DFT results

Compound & System & Theory & Remark & Defect charge q stable over the whole GaN bandgap [e] \\
\hline
near-interface Al_Ga in the pseudomorphic Al0.25Ga0.75N/GaN(0001) heterostructure & 4.2 Å into GaN from interface 2, N-face GaN (000-1) / Al0.25Ga0.75N, 4-fold N coordination & HISS & one site in one model; shallow levels aren't counted & 0.00 \\
N dangling bond (backed by two Si) with added H near the interface of Si3N4 on the polar faces of GaN & a-Si3N4/GaN(0001) Ga-face, interface 1, 3.3 Å into the a-Si3N4 & r2SCAN & one site in one model; shallow levels aren't counted; a lower structure may be missing; a form with H as a separate proton is probably lower & 0.00 \\